Simulation summary

Q: What does rev-vdW-DF2 give for NH3 adsorbed on Ru(0001) precovered with 2.9 CH2CHCH2 per nm² (1.02 nm² cell)?
A: The nearest-neighbour N_ads–Ru_surf distance is 2.21 Å and the internal N-H bond length of the adsorbate is 1.02 Å.